ClI₂In₃ (C2/m) by r2SCAN+rVV10 -> hole effective mass in the heaviest direction 0.81 m₀, energy separation between the highest and second-highest valence bands at the VBM k-point 0.45 eV, minimum energy separation to the next conduction band for states near the CBM 0.32 eV, minimum splitting between the top two valence bands near the VBM 0.41 eV, heavier-carrier mean m* 0.32 m₀
Li₃O₂Rb (C2/m) by r²SCAN -> hole effective mass in the heaviest direction 10.74 m₀, energy separation between the highest and second-highest valence bands at the VBM k-point 0.18 eV, minimum energy separation to the next conduction band for states near the CBM 1.60 eV, minimum splitting between the top two valence bands near the VBM 0.00 eV
KMnSb (Cmcm) by r2SCAN+rVV10 (remark: or more) -> hole effective mass in the heaviest direction 50 m₀
CsKP₃ (Fmmm) by r²SCAN -> hole effective mass in the heaviest direction 1.151 m₀, energy separation between the highest and second-highest valence bands at the VBM k-point 0.86 eV, complexity factor N_v*K* for electrons 4.0
As₂CaMn₂ (P6₃/mmc) by r²SCAN -> hole effective mass in the heaviest direction 1.24 m₀, energy separation between the highest and second-highest valence bands at the VBM k-point 0.00 eV, minimum energy separation to the next conduction band for states near the CBM 0.25 eV, minimum splitting between the top two valence bands near the VBM 0.00 eV
Be₂N₂Zn (I4/mmm) by r²SCAN -> hole effective mass in the heaviest direction 1.18 m₀, energy separation between the highest and second-highest valence bands at the VBM k-point 0.00 eV, minimum energy separation to the next conduction band for states near the CBM 3.69 eV, minimum splitting between the top two valence bands near the VBM 0.00 eV
Bi₂CsS₄Tl (P2/m) by r²SCAN -> hole effective mass in the heaviest direction 0.65 m₀, energy separation between the highest and second-highest valence bands at the VBM k-point 0.99 eV, minimum energy separation to the next conduction band for states near the CBM 0.63 eV, minimum splitting between the top two valence bands near the VBM 0.64 eV, magnitude of the exchange splitting of the conduction band edge 0.00 eV, magnitude of the exchange splitting of the valence band edge 0.00 eV
Cd₂P₂Sr (P3̄m1) by r²SCAN -> hole effective mass in the heaviest direction 0.71 m₀, energy separation between the highest and second-highest valence bands at the VBM k-point 0.00 eV, minimum energy separation to the next conduction band for states near the CBM 0.07 eV, minimum splitting between the top two valence bands near the VBM 0.00 eV, magnitude of the exchange splitting of the conduction band edge 0.00 eV, magnitude of the exchange splitting of the valence band edge 0.00 eV
In₂O₉Si₃Zr (P6₃/m) by r²SCAN -> hole effective mass in the heaviest direction 1.37 m₀, energy separation between the highest and second-highest valence bands at the VBM k-point 0.42 eV, minimum energy separation to the next conduction band for states near the CBM 0.34 eV, minimum splitting between the top two valence bands near the VBM 0.17 eV, magnitude of the exchange splitting of the conduction band edge 0.00 eV, magnitude of the exchange splitting of the valence band edge 0.00 eV
K2Pb2Ge2O7 (P-3) by r²SCAN -> hole effective mass in the heaviest direction 6.725 m₀, energy separation between the highest and second-highest valence bands at the VBM k-point 0.49 eV
HfLi₈O₆ (R3̄) by r²SCAN -> hole effective mass in the heaviest direction 3.94 m₀, energy separation between the highest and second-highest valence bands at the VBM k-point 0.05 eV, minimum energy separation to the next conduction band for states near the CBM 0.14 eV, minimum splitting between the top two valence bands near the VBM 0.00 eV
KSn2Br5 (I4/mcm) by r2SCAN+rVV10 -> hole effective mass in the heaviest direction 2.01 m₀, energy separation between the highest and second-highest valence bands at the VBM k-point 0.28 eV, minimum energy separation to the next conduction band for states near the CBM 0.36 eV, minimum splitting between the top two valence bands near the VBM 0.01 eV